Simulation summary

compound & space group & case & theory & change of the net moment by a vacancy [μB] \\
\hline
hexagonal W$_{5}$ReC$_{6}$ & P-62m, #189 & neutral vacant carbon site & r2SCAN meta-GGA & 0.00 \\
monoclinic Hg$_{2}$Cd$_{5}$Zn$_{2}$Te$_{3}$Se$_{6}$ & C2, #5 & neutral vacant cadmium site & r²SCAN+rVV10 & 0.00 \\
Na5Ca7Co4N12 & C2 & neutral N vacancy & r2SCAN meta-GGA & 0.25 \\
hexagonal LiSr$_{4}$AsTe$_{2}$Se & P6$_{3}$/mmc, #194 & neutral vacant selenium site & r²SCAN+rVV10 & 0.00 \\
triclinic Sc$_{4}$Zr$_{3}$O$_{12}$ (scandium zirconate) & P-1, #2 & neutral vacant oxygen site & r2SCAN meta-GGA & 0.00 \\
orthorhombic LiBa$_{4}$BiTe$_{3}$ & Pbcm, #57 & neutral vacant tellurium site & r²SCAN+rVV10 & 0.95 \\
Ti3CuAu2 & Pmma & neutral Cu vacancy & r2SCAN meta-GGA & 0.50 \\
Sr24B7N23 & P4mm & neutral N vacancy & r2SCAN meta-GGA & 1 \\
triclinic Hf$_{7}$O$_{8}$N$_{4}$ & P-1, #2 & neutral vacant hafnium site & r2SCAN meta-GGA & 0.00 \\
zircon-type ScAsO4 & I41/amd & neutral O vacancy & r²SCAN0 & 0.00 \\
ZnAl2Se4 & I-4 & neutral Se vacancy & r²SCAN+rVV10 & 0.00 \\
cubic CaPtSi & P2$_{1}$3, #198 & neutral vacant calcium site & r2SCAN meta-GGA & 0.00 \\